Calculated properties

Cs3K in P63/mmc, (11-20) surface; r²SCAN+rVV10; work function: 2.0 eV